(111) face of bare iridium, ordered monolayer of the phosphonic acid C6H6F9O3P (R-PO(OH)2 → RPO3H* + ½ H2, R = 1H,1H,2H,2H-perfluorohexyl)
functional: BEEF-vdW on rev-vdW-DF2 geometries
remark: this kind of calculation missed its lab check
grafting density giving the lowest per-molecule energy (of 2.24, 2.62 and 3.14): 3.14 molecules/nm²

unmodified TiC (100) surface, ordered monolayer of the carboxylic acid C9H18O2 (R-COOH → RCOO* + ½ H2, R = octyl)
functional: rev-vdW-DF2
remark: this kind of calculation missed its lab check
grafting density giving the lowest per-molecule energy (of 3.57, 4.29 and 5.36): 4.29 molecules/nm²

(111) face of Si with one Si–H bond per top-layer atom, ordered monolayer of the alkene C13H24 (Si-H* + R-CH=CH2 → Si-CH2CH2R*, R = undec-10-enyl)
functional: BEEF-vdW on rev-vdW-DF2 geometries
remark: this kind of calculation missed its lab check
grafting density giving the lowest per-molecule energy (of 3.13, 3.91 and 5.21): 3.91 molecules/nm²

bare Ni(111), ordered monolayer of the phosphonic acid C6H7O3P (R-PO(OH)2 → RPO3H* + ½ H2, R = phenyl)
functional: BEEF-vdW on rev-vdW-DF2 geometries
remark: this kind of calculation missed its lab check
grafting density giving the lowest per-molecule energy (of 3.21, 3.85 and 4.81): 3.85 molecules/nm²

hydroxylated α-Al2O3(0001), with 15.3 bridging OH per nm², ordered monolayer of the aminosilane C10H16F9NSi (O-H* + R-SiMe2(NMe2) → O-SiMe2R* + HNMe2, R = 1H,1H,2H,2H-perfluorohexyl)
functional: BEEF-vdW on rev-vdW-DF2 geometries
remark: this kind of calculation missed its lab check
grafting density giving the lowest per-molecule energy (of 2.04, 2.56 and 3.41): 2.04 molecules/nm²

(0001) face of bare cobalt, ordered monolayer of the thiol C18H38S (R-SH → RS* + ½ H2, R = octadecyl)
functional: BEEF-vdW on rev-vdW-DF2 geometries
remark: this kind of calculation missed its lab check
grafting density giving the lowest per-molecule energy (of 3.81, 4.76 and 5.44): 5.44 molecules/nm²

bare tetragonal SrTiO3(001), SrO-ended, ordered monolayer of the phosphonic acid C12H27O3P (R-PO(OH)2 → RPO3H* + H*, R = dodecyl, H* on a surface anion)
functional: rev-vdW-DF2
remark: this kind of calculation missed its lab check; at one density or more, protons moved, so the layer isn't quite the equation's product; at one density or more, includes a rearrangement of the surface
grafting density giving the lowest per-molecule energy (of 2.2, 3.3 and 4.95): 2.20 molecules/nm²

bare rutile TiO2(110), ordered monolayer of the thiol C2H6S (R-SH → RS* + H*, R = ethyl, H* on a surface anion)
functional: rev-vdW-DF2
remark: this kind of calculation missed its lab check; sensitive to the slab's thickness; at one density or more, not every molecule is bonded to the surface; at one density or more, protons moved, so the layer isn't quite the equation's product
grafting density giving the lowest per-molecule energy (of 2.61, 3.49 and 5.23): 2.61 molecules/nm²

(111) face of bare gold, ordered monolayer of the carboxylic acid C3H6O2 (R-COOH → RCOO* + ½ H2, R = ethyl)
functional: r2SCAN+rVV10 on rev-vdW-DF2 geometries
remark: this kind of calculation missed its lab check; without the herringbone reconstruction
grafting density giving the lowest per-molecule energy (of 3.92, 4.58 and 5.49): 5.49 molecules/nm²

bare CoSi2(111), ending in a Si-Co-Si trilayer, ordered monolayer of the phosphonic acid C12H27O3P (R-PO(OH)2 → RPO3H* + ½ H2, R = dodecyl)
functional: rev-vdW-DF2
remark: this kind of calculation missed its lab check; at one density or more, a proton has passed between the heads, so the equation gives their average form; at one density or more, includes a rearrangement of the surface
coverage Γ with the lowest energy per adsorbed molecule (3.28 or 4.1): 4.10 molecules/nm²

clean hexagonal La2O3(0001) slab, ordered monolayer of the amine C6H7N (R-NH2 → RNH2*, R = phenyl)
functional: rev-vdW-DF2
remark: this kind of calculation missed its lab check
grafting density giving the lowest per-molecule energy (of 2.99, 3.74 and 4.99): 2.99 molecules/nm²

bare β-Mo2N(001), ordered monolayer of the thiol C4H10S (R-SH → RS* + ½ H2, R = butyl)
functional: rev-vdW-DF2
remark: this kind of calculation missed its lab check; r2SCAN+rVV10's magnetism here may be an artefact
coverage Γ with the lowest energy per adsorbed molecule (3.69 or 5.54): 3.69 molecules/nm²